r²SCAN run on SrLa2Cu3Ag3 (P-62m, No. 189), -1.6% axial strain in the [11-20] direction finished: ⟨ε_⊥⟩ = 0.723 %
r²SCAN run on TiNb2Mn3 (P4/mmm, No. 123), +2.4% axial strain in the [001] direction finished: ⟨ε_⊥⟩ = -0.477 %
HSE run on HgZn5S5Se (P3m1, No. 156), -1.6% axial strain in the [0001] direction finished: ⟨ε_⊥⟩ = 0.444 %
r²SCAN run on CoGaAl (P4_2/mmc, No. 131), +1% axial strain in the [001] direction finished: ⟨ε_⊥⟩ = -0.232 %
r²SCAN run on TiW2Mo4Al (R3m, No. 160), +2% axial strain in the [0001] direction finished: ⟨ε_⊥⟩ = -0.613 %
r²SCAN run on LuBiO2 (R-3m), -0.75% uniaxial strain along [0001] finished: ⟨ε_⊥⟩ = 0.180 %
r²SCAN run on Ni5Ag3In4 (P3m1, No. 156), +3% axial strain in the [11-20] direction finished: ⟨ε_⊥⟩ = -1.225 %
GGA-PBEsol run on Mg7Zn (P-6m2, No. 187), +0.5% axial strain in the [1-100] direction finished: ⟨ε_⊥⟩ = -0.107 %
HSE run on Mg2Sc2O5 (P63/mmc), -4.5% uniaxial strain along [1-100] finished: ⟨ε_⊥⟩ = 1.635 %
GGA-PBEsol run on Y2Co6Al3B (P-6m2, No. 187), -3% axial strain in the [0001] direction finished: ⟨ε_⊥⟩ = 1.246 %
r²SCAN run on Rh3Zn2Sb (P-3m1, No. 164), -0.8% axial strain in the [11-20] direction finished: ⟨ε_⊥⟩ = 0.512 %
HSE run on PtZr3S6Se2 (R-3m, No. 166), +0.8% axial strain in the [0001] direction finished: ⟨ε_⊥⟩ = -0.158 %
r²SCAN run on Mo6Al7 (R-3m), +1% uniaxial strain along [0001] finished: ⟨ε_⊥⟩ = -0.208 %
HSE run on Ba9Ge4O (I4/m, No. 87), +1% axial strain in the [001] direction finished: ⟨ε_⊥⟩ = -0.328 %
r²SCAN run on Sc3GaAl3N7 (R3m), +2% uniaxial strain along [1-100] finished: ⟨ε_⊥⟩ = -0.423 %
HSE06+D3 run on WMo2Se4Te2 (P3m1), +1.2% uniaxial strain along [11-20] finished: ⟨ε_⊥⟩ = -0.216 %